Simulation summary

When CuAl2-type dichromium boride is calculated with DFT-r2SCAN, the net spin moment is 0.00 μ_B/atom.
We ran DFT-r2SCAN on CeFe₃B₂ (space group Cmmm) and found that its density ρ is 7.90 g cm⁻³, its ΔE vs. competing phases is 100 meV/atom, its crystal binding energy relative to isolated atoms is 5.24 eV/atom and its DOS at E_F is 0.60 per eV per atom.
When Fe3Pd13 (space group Amm2) is calculated with DFT-r2SCAN, the max. atomic moment is 3.56 Bohr magnetons, the net magnetization is 0.72 T, the spin polarization ratio at the Fermi energy (absolute value) is 61 % and the energy by which FM order is favored over the best competing order is 58 meV per magnetic atom.
When the (111) surface plane of TcCuAl₂ (space group P4/mmm) is calculated with DFT-r2SCAN, the surface energy γ is 1.80 J/m^2.
When chromium gallium carbide MAX phase (space group P6₃/mmc) (nonmagnetic calculation) is calculated with DFT-r2SCAN, the average volume per atom is 10.9 Å³ per atom.
When Ni₂FeAl (space group Fm3̄m) is calculated with r2SCAN+DMFT at 600 K with a fixed double counting, paramagnetic, the E_g (DMFT, paramagnetic) is 0.0 eV, the DMFT instantaneous local magnetic moment is 2.615 Bohr magnetons and the DMFT persistent local moment is 2.36 Bohr magnetons.
When Ca(N₃)₂ (calcium azide) (space group Fddd) is calculated with DFT-r2SCAN, the modulus of rigidity (G) is 26 GPa and the Young's modulus is 67 GPa.
We ran DFT-r2SCAN on CsCl-type CaTl (space group Pm3̄m) and found that its net spin moment is 0.00 μ_B/atom.
When Mn₃Co₄Al (space group I4/mmm) is calculated with r2SCAN+DMFT at 600 K with a fixed double counting, paramagnetic, the E_g (DMFT, paramagnetic) is 0.0 eV, the maximum instantaneous local moment along a single axis (DMFT) is 3.44 Bohr magnetons and the DMFT persistent local moment is 3.20 Bohr magnetons.
When K₂Ta₃Cl₉ (space group C2/m) is calculated with DFT-HSE06, the calculated smallest direct gap is 1.93 eV and the calculated E_g^SOC is 1.80 eV.
We ran DFT-HSE06 on Cd2Sn2As3P (space group C2) and found that its calculated smallest direct gap is 0.50 eV and its calculated E_g^SOC is 0.44 eV.
We ran r2SCAN+rVV10 on MgBeTe₂ (space group I4̄2d) and found that its density ρ is 4.37 g cm⁻³, its ΔE vs. competing phases is 38 meV/atom and its crystal binding energy relative to isolated atoms is 3.38 eV/atom.
We ran the RPA on formation and cohesion (on r2SCAN's orbitals) on rock-salt NaF (space group Fm-3m) and found that its cohesive energy in the random-phase approximation is 3.83 eV/atom and its RPA energy of formation ΔE_f is -2.96 eV/atom. In experiments on NaF (Fm-3m), the cohesive energy is 3.96 eV per atom (NaCl type) and the formation enthalpy is -576.6 kJ/mol (villiaumite).
When Mg₄TeSe₂S (space group P4̄m2) is calculated with AFQMC on cohesion (with the RPA's size correction), the AFQMC cohesive energy is 3.531 eV/atom and the correlation fraction of the cohesive energy (E_coh^corr/E_coh) is 29 %.
When Y₄Zr₃O₁₂ (space group P1̄) is calculated with DFT-r2SCAN, the density ρ is 5.41 g cm⁻³, the ΔE vs. competing phases is -13 meV/atom and the crystal binding energy relative to isolated atoms is 7.40 eV/atom.
We ran DFT-r2SCAN on the (112) surface of Fe2Pt (space group I41/amd) and found that its surface energy γ is 2.13 J/m^2.